{"compound": "B1 magnesia", "system": "erbium substitutional on magnesium, charge +1, defect conc. 1E20 cm-3, w/o free-carrier scattering", "method": "PBEsol (partly with r2SCAN force constants) + T-matrix and Boltzmann transport", "remark": "the same calculation in r2SCAN missed its lab check on dopants that give free carriers; the defect's scattering is probably a little low", "mean defect-induced phonon scattering rate at 2 THz [ns⁻¹]": 5.2, "mean defect-induced phonon scattering rate at 3 THz [ns⁻¹]": 76, "mean defect-induced phonon scattering rate at 4 THz [ns⁻¹]": 440, "mean defect-induced phonon scattering rate at 6 THz [ns⁻¹]": 88, "mean defect-induced phonon scattering rate at 8 THz [ns⁻¹]": 83, "mean defect-induced phonon scattering rate at 12 THz [ns⁻¹]": 180}
{"compound": "gas-phase ion-pair formation e⁻ + Pd(allyl)H → PdH⁻ + allyl⁺ + e⁻", "method": "ωB97M-V//ωB97X-D3(BJ)", "remark": "not checked against measurements", "minimum energy thermochemically required for the reaction at 0 K [eV]": 9.00}
{"compound": "amorphous InGaZnO4", "system": "O atom (bonded to 3 In; 2.80 Å from the defect) at an O vacancy holding one H (charge +1; as H on metal; the missing O was bonded to 2 In and 1 Ga; nearest metals Ga at 1.9 Å, In at 2.1 Å, In at 2.7 Å, In at 3.5 Å and In at 3.6 Å)", "method": "LAK on r2SCAN geometries", "remark": "such values missed their lab check; a learned potential made the glass", "C_Q(¹⁷O) [MHz]": 4.78}
{"compound": "perovskite SrTiO3 with 2 N for O and 1 O vacancy in 8 formula units", "system": "lowest arrangement found, stress-free, space group P1, pseudocubic axes a ≤ b ≤ c, single domain at 0 K and fixed strain", "method": "DFT-PBEsol", "remark": "the same calculation in r2SCAN+rVV10 missed its lab check; a very soft mode makes the permittivity uncertain along one axis; functionals disagree on whether it's polar; the cell is polar, so this may be a frozen ferroelectric's response; omits the quantum motion that keeps real SrTiO3 non-polar", "average static permittivity ⟨εs⟩": 220, "total (electronic + ionic) dielectric constant along a": 190, "zero-frequency dielectric constant for E ∥ b": 341, "static εr along c": 127}
{"compound": "decomposition of adsorbed BHN(CH3)2 to adsorbed N(CH3)2 and adsorbed BH on the Mo(321) surface", "method": "r2SCAN+rVV10//rev-vdW-DF2", "remark": "not checked against measurements", "reaction energy relative to isolated adsorbed species, without coadsorbate interactions [eV]": -0.31}
{"compound": "amorphous SiO2 with 4.1 OH per nm²", "system": "band of the torsion of OH bonded to Si (the lower in wavenumber of 2 such; one mode per cell) at the reacting site after the step O-H* + SiMe3(NMe2) → O-SiMe2(NMe2)* + CH4, 1.5 nm² cell", "method": "DFT-PBEsol", "remark": "not checked against measurements; one small patch, and a learned potential made the glass; the product may have lower forms; rough, from few k-points", "infrared intensity per cell, sum of the two in-plane polarizations [km/mol]": 340}
{"compound": "amorphous In-Ga-Zn-O (In:Ga:Zn = 10:1:1)", "system": "Zn atom (bonded to 4 O; 3.38 Å from the defect) at interstitial H (charge -1; as H on metal; nearest metals In at 1.7 Å, In at 2.2 Å, Zn at 2.3 Å, Zn at 3.4 Å and In at 3.5 Å)", "method": "LAK on r2SCAN geometries", "remark": "such values missed their lab check; a learned potential made the glass; usually not the lowest form at this charge; includes a lasting rearrangement of the glass; the sign means little, as η is near 1", "⁶⁷Zn quadrupolar coupling constant C_Q [MHz]": 21.2}
{"compound": "Ru (0001), bare", "system": "HfCl4 adsorbed on a full inhibitor layer of thiophene (bound by thiophene → C4H4S*; 2.5 per nm²), less one molecule per cell,, 1.57 nm² supercell", "method": "transition-state theory on r2SCAN+rVV10", "remark": "not checked against measurements; with estimated vibrations", "Arrhenius desorption activation energy of the intact molecule at 250 °C [eV]": 1.77, "base-10 logarithm of the Arrhenius A factor for non-dissociative desorption in s⁻¹ at 250 °C": 17.6, "log10(k_des/s⁻¹) for molecular desorption at 150 °C": -3.5, "log10(k_des/s⁻¹) for molecular desorption at 250 °C": 0.5, "log10(k_des/s⁻¹) for molecular desorption at 350 °C": 3.3}
{"compound": "Ta(N(CH3)2)2(NH2) adsorbed on N-terminated ε-TaN(10-11)", "method": "optB88-vdW//rev-vdW-DF2", "remark": "the same calculation in rev-vdW-DF2 missed its lab check", "formation energy w.r.t. Ta(s) + CH4(g) + NH3(g) + H2(g) [eV]": -0.64}
{"compound": "dititanium nitride", "space_group": "#136", "system": "interstitial silver (Ag_{i}) diffusion", "method": "optB86b-vdW on r2SCAN geometries", "remark": "not checked against measurements", "migration energy along [001] [eV]": 0.44, "migration energy for three-dimensional diffusion [eV]": 2.45, "dissolution energy of Ag at the rate-limiting saddle point (reference: bulk silver) [eV]": 5.60}
{"compound": "amorphous SiO_x network with stoichiometry x = 1.5 (represented by Si44O66)", "system": "reaction Si-Si + NH3 → Si-NH2 + H-Si of one molecule with one Si-Si bond, at one 2.42 Å bond picked for a low transition state, with the attacked Si bonded to 2 O and 2 Si, and the leaving Si to 2 O and 2 Si at angles of 102°, 111° and 117° to the bond, at the transition state", "method": "r2SCAN+rVV10", "remark": "the glass is a bond-switching model", "imaginary frequency ν‡ with the rest of the glass network frozen [cm⁻¹]": 444, "interatomic distance between the attacked and leaving silicon atoms [Å]": 3.57, "distance between the attacked Si and the N of the molecule [Å]": 1.81, "separation between the incoming molecule's N and the transferred H [Å]": 1.15, "d(Si_leaving–H_transferred) [Å]": 1.96}
{"compound": "Pca2₁ ZrO2 with 3.12% Sr on cation sites, compensated by vacancies on 1.56% of O sites", "system": "+1% biaxial strain relative to the polar phase's (001) plane, lowest-energy orientation for this phase, one Zr31SrO63 SQS cell", "method": "r2SCAN+rVV10", "remark": "not checked against measurements", "ΔE relative to the polar Pca2_1 film [meV per formula unit]": -5.4}